[optB88-vdW//r2SCAN+rVV10] bare W(110), HfCl4 adsorbed on a full inhibitor layer of FC6H4NH2 (bound by FC6H4NH2 → C6H5NF* + ½ H2; 2.7 per nm²), less one molecule per cell,, 1.48 nm² cell (remark: not checked against measurements): adsorption energy of the intact molecule, negative when bound = -1.75 eV
[r2SCAN+rVV10] clean TiN(100), reaction [C4H9S]* + ZnEt2 → Et* + [C4H9S]ZnEt (ZnEt2 = diethylzinc) at a full inhibitor layer of butanethiol (bound by BuSH → C4H9S* + ½ H2; 5.6 per nm²), less one molecule per cell,, 1.78 nm² cell (remark: the reference layer relaxed to a lower form): interatomic distance between the reacting zinc and sulfur atoms at the transition state = 2.40 Å, interatomic distance between the reacting carbon and titanium atoms at the transition state = 2.38 Å, interatomic distance between the reacting zinc and carbon atoms at the transition state = 2.14 Å
[transition-state theory on r2SCAN+rVV10] rutile SnO2(110) with 4.7 nm⁻² terminal OH and 4.7 nm⁻² bridging OH, MoO2Cl2 adsorbed on a full inhibitor layer of (dimethylamino)trimethylsilane (bound by SiMe3(NMe2) + H* → SiC3H9* + C2H7N; 2.3 per nm²), less one molecule per cell,, 1.29 nm² cell, gas at 10 Pa (remark: not checked against measurements; sensitive to the slab's thickness; with estimated vibrations): common logarithm of the fraction of sites occupied by the intact molecule at equilibrium at 400 °C, disregarding reactions = -6.0
[rev-vdW-DF2//r2SCAN+rVV10] bare Mo(110), reaction C2H5O* → C2H4 + OH* at a full inhibitor layer of ethanol (bound by EtOH → C2H5O* + ½ H2; 5.9 per nm²), 1.54 nm² cell (remark: r2SCAN+rVV10 missed its lab check on layers' densities and losses; the reference surface relaxed to a lower form): activation energy = 1.01 eV, largest on-path barrier, referenced to a local minimum along the path = 1.71 eV, energy of reaction to the adsorbed products = 0.75 eV, energy of reaction to the separated products = 1.16 eV, energy of desorption of the volatile product = 0.42 eV
[transition-state theory on optB88-vdW//r2SCAN+rVV10] (101)-oriented α-cristobalite SiO2 capped with 4.9 Cl atoms per nm² of surface, tetrakis(ethylmethylamido)hafnium adsorbed, 1.63 nm² cell, gas at 10 Pa (remark: not checked against measurements): common logarithm of the fraction of sites occupied by the intact molecule at equilibrium at 250 °C, disregarding reactions = -6.8
[r2SCAN+rVV10] bare Ru(0001) surface, reaction [C4H9S]* + Ta(NtBu)(NMe2)3 → NMe2* + [C4H9S]Ta(NtBu)(NMe2)2 (Ta(NtBu)(NMe2)3 = (tert-butylimido)tris(dimethylamido)tantalum) at a full inhibitor layer of butanethiol (bound by BuSH → C4H9S* + ½ H2; 5.7 per nm²), less one molecule per cell,, 1.57 nm² cell (remark: not checked against measurements; from a constrained structure, not a true saddle): ETS relative to the separated reactants = 4.13 eV, activation energy from the adsorbed state = 4.91 eV
[optB88-vdW//r2SCAN+rVV10] bare TaN(100) (cubic, distorted), full inhibitor layer of ethanol (bound by EtOH → C2H5O* + ½ H2), 1.54 nm² cell, 7.8 molecules per nm² (remark: r2SCAN+rVV10 missed its lab check on layers' densities and losses; its electronic state is in doubt): average ΔE of reaction per molecule = -1.89 eV
[optB88-vdW//r2SCAN+rVV10] amorphous HfO2 with 6.7 OH per nm², reaction Hf(NMe2)4 → HfC8H24N4(H)* (in which the surface's O-H bond parts, with what it took from the surface in brackets; Hf(NMe2)4 = tetrakis(dimethylamido)hafnium) at a full inhibitor layer of butyl(dimethylamino)dimethylsilane (bound by SiMe2(nBu)(NMe2) + H* → SiC6H15* + C2H7N; 2.5 per nm²), 1.19 nm² cell (remark: not checked against measurements; one patch of a glass that a learned potential made): ETS relative to the separated reactants = 0.32 eV, activation energy from the adsorbed state = 1.40 eV
[r2SCAN+rVV10] bare Cu(111) surface, bis(diethylamino)silane adsorbed on a full inhibitor layer of aniline (bound by aniline → C6H6N* + ½ H2; 5.4 per nm²), less one molecule per cell,, 1.48 nm² cell (remark: not checked against measurements): adsorption energy of the intact molecule, negative when bound = -0.58 eV
[transition-state theory on r2SCAN+rVV10] Si0.5Ge0.5(100) carrying OH on the Si and H on the Ge of each dimer, alternately on either side of the row, Mo(CO)6 adsorbed, 1.22 nm² cell, gas at 10 Pa (remark: not checked against measurements; one random arrangement of the alloy): common logarithm of the fraction of sites occupied by the intact molecule at equilibrium at 250 °C, disregarding reactions = -7.9
[transition-state theory on optB88-vdW//r2SCAN+rVV10] disordered RuO2 adlayer on Ru(0001) with surface OH coverage of 3.8 per nm² (model of native RuOx on Ru), reaction [C6H6N]* + MoCl5 → Cl* + [C6H6N]MoCl4 at a full inhibitor layer of aniline (bound by aniline + OH* → C6H6N* + H2O; 3.8 per nm²), 1.57 nm² cell, gas at 10 Pa (remark: not checked against measurements; a structure isn't fully relaxed; from a constrained structure, not a true saddle; its electronic state is in doubt; one patch of a glass that a learned potential made; with estimated vibrations): decadic logarithm of the reaction probability per incident molecule at 400 °C = -7.1
[transition-state theory on HSE06-D3(BJ)//r2SCAN+rVV10] Si(110) covered by a monolayer of hydrogen (one atom bound to each uppermost Si), Mo(CO)6 adsorbed, 1.25 nm² cell, gas at 10 Pa (remark: not checked against measurements): common logarithm of the fraction of sites occupied by the intact molecule at equilibrium at 250 °C, disregarding reactions = -9.3
[RPBE//r2SCAN+rVV10] bare Co(0001) surface, H2 adsorbed on a full inhibitor layer of 3-hexyne (bound by hexyne → C6H9* + ½ H2; 3.4 per nm²), 1.47 nm² cell (remark: r2SCAN+rVV10 missed its lab check on layers' densities and losses): adsorption energy of the intact molecule, negative when bound = 0.03 eV
[transition-state theory on optB88-vdW//r2SCAN+rVV10] bare amorphous Al2O3, reaction [C6H5N]H* + Ru(EtCp)2 → [C6H5N]Ru(EtCp)* + EtCpH (Ru(EtCp)2 = bis(ethylcyclopentadienyl)ruthenium) at a full inhibitor layer of aniline (bound by aniline → C6H6N* + H*; 2.7 per nm²), less one molecule per cell,, 1.11 nm² cell, gas at 10 Pa (remark: not checked against measurements; crowded by its periodic images; one patch of a glass that a learned potential made; with estimated vibrations): Arrhenius activation energy of the reaction from the adsorbed state at 250 °C = 3.66 eV, log10 of the surface reaction rate constant relative to the adsorbed state, k in s⁻¹, T = 250 °C = -21.6